DFT results

formula; space group; system; functional; remark; result
monoclinic YLuSi2; Pm; -; PBEsol; -; "near-Fermi-level density of states (DOS, window half-width ≈ 0.4 eV) 0.504 states/eV per atom; Voigt–Reuss–Hill shear modulus 71.14 GPa; Hill Young's modulus E_H 172.4 GPa; enthalpy of mixing ΔH_mix from the Cmcm end members YSi and LuSi 8.325 meV/atom; ν (Hill average) 0.211; v_L (polycrystal) 5.440 km s⁻¹"
orthorhombic BaCaZn2Sn2; Imm2; -; PBEsol; -; near-Fermi-level density of states (DOS, window half-width ≈ 0.4 eV) 0.326 states/eV per atom
Sr2Rh2Ga3; C2/m; Cu substituting for Rh, 1 in 8; r²SCAN; doubtful: the cells may differ in a second way, such as a distortion that only some of them made, so their differences needn't come from the stated change; near-Fermi-level density of states (DOS, window half-width ≈ 0.4 eV) 0.406 states/eV per atom
tetragonal Mg2AuSn; P4/mmm; Ni_Au defect, 1 of 8 replaced; r²SCAN+rVV10; doubtful; near-Fermi-level density of states (DOS, window half-width ≈ 0.4 eV) 0.308 states/eV per atom